2H-MoS<sub>2</sub> (P63/mmc) substitutionally doped with niobium to 3.7×10²⁰ cm⁻³ (2% of the molybdenum sites) (neutral dopants periodically arranged in the layered bulk, cell fixed to the undoped r2SCAN+rVV10 one, spin-orbit interaction omitted) was studied in r²SCAN on r²SCAN+rVV10 geometries (remark: not checked against measurements), where its change in VBM energy due to doping, with the host atom cores as reference equals 0.041 eV, its unfolded spectral weight of the valence band maximum equals 97 %, its projection of the VBM state onto Nb equals 1.7 %, its CBM shift upon doping, with host-core alignment equals 0.017 eV, its spectral weight retained by the conduction band edge equals 98 % and its atom-projected weight of Nb at the conduction band edge E<sub>C</sub> equals 0.3 %.

Within rev-vdW-DF2, Al(CH<sub>3</sub>)BrCl(ads) → Al(CH<sub>3</sub>)Cl(ads) + Br(ads) on Al-terminated Al<sub>3</sub>Ti(110) (remark: this method puts whole depositions too far uphill) is found to have a reaction energy with each species adsorbed separately of 0.14 eV.

The reaction MeSO3H → O3SMe* + H* (by O-H scission, with the H going to the surface's N; MeSO3H = methanesulfonic acid) on clean TiN(100) (1.16 nm² periodic slab model) was studied in r²SCAN+rVV10 (remark: not checked against measurements; its electronic state is in doubt), where its ΔE, separated reactants → adsorbed products equals -2.48 eV.

the cleavage of the SiHF-Si backbond by F⁻ in water on an edge of the H-capped Si10 cage model of Si(100) (associative attack at 1 molar etchant, with 3 more water molecules included explicitly) was studied in ωB97M-V/C-PCM//B3LYP-D4 (remark: this method missed its lab check), where its Gibbs free energy of the reactant complex relative to the separated reactants at 25 °C equals 42.8 kJ mol⁻¹, its ΔG of the first intermediate (adduct) vs. separated reactants at 25 °C equals -2.4 kJ mol⁻¹, its Gibbs free energy of the second intermediate (bond cleaved, new group on the central atom) relative to the separated reactants at 25 °C equals 33.2 kJ mol⁻¹, its Gibbs energy ΔG of transition state 3 (silicon–oxygen bond formation) at 25 °C with respect to the reactants at infinite separation equals 35.1 kJ mol⁻¹, its ΔG(isolated reactants → IM3) at 25 °C (bond broken and new group on the center in IM3) equals 30.6 kJ mol⁻¹ and its G(TS4) − G(separated reactants) for H transfer at 25 °C equals 38.0 kJ mol⁻¹.

A C atom (bonded to 2 F, and to O and Mg of the surface) of intact adsorbed CF2 on bare MgO(100) (coverage 0.71 per nm²) was studied in HSE06 ΔSCF on r²SCAN+rVV10 geometries (remark: not checked against measurements; at best metastable, as a reacted form is lower), where its C 1s binding energy shift relative to C bonded to 2 F in gas-phase CF<sub>2</sub> equals -5.32 eV.

the O_Ru defect 1.3 Å beneath the Al-terminated (100) surface of RuAl (O displaced from the lattice site after relaxation) was studied in BEEF-vdW on rescaled rev-vdW-DF2 geometries (remark: the same calculation in rev-vdW-DF2 missed its lab check on pure metals), where its incorporation energy of O in place of Ru (vs. gaseous H<sub>2</sub>O less H<sub>2</sub> for O, crystalline Ru for the removed atom) equals -0.15 eV and its E<sub>seg</sub> (vs. equivalent site 4.3 Å deep, negative when this site is preferred) equals -2.54 eV.

Within binary-encounter-Bethe (BEB) theory on Hartree-Fock orbitals with an ωB97M-V threshold, gaseous CdH (name: cadmium monohydride) (remark: not checked against measurements) is found to have a maximum total ionisation cross section by electron impact of 5.12 Å² and an electron energy E<sub>max</sub> at peak ionization cross section of 65 eV.

Within transition-state theory on r²SCAN+rVV10, the reaction [C5H7O2]* + Ru(chd)(CO)3 → [C5H7O2]Ru(chd)(CO)2* + CO (Ru(chd)(CO)3 = tricarbonyl(1,3-cyclohexadiene)ruthenium) at a full inhibitor layer of acetylacetone (enol) (bound by Hacac + NH2* → C5H7O2* + NH3; 3.4 per nm²), less one molecule per cell, on amorphous Si3N4 with 4.3 NH2 and 4.3 NH per nm² (1.16 nm² cell, gas at 10 Pa) (remark: not checked against measurements; a lower path may exist; from a constrained structure, not a true saddle; its edge-sharing tetrahedra may be unusually reactive; one patch of a glass that a learned potential made; the slab has a lower form; with estimated vibrations) is found to have an Arrhenius activation energy referenced to the adsorbed state at 250 °C of 1.86 eV, a log10 of the attempt frequency for reaction from the adsorbed state in s⁻¹ at 250 °C of 13.4, a decadic logarithm of the rate coefficient in s⁻¹ for reaction out of the adsorbed state at 250 °C of -4.5, a log10 k<sub>r</sub> (reverse reaction, k<sub>r</sub> in s⁻¹) at 250 °C of 9.1 and a log10 of the reaction probability at 250 °C of -16.0.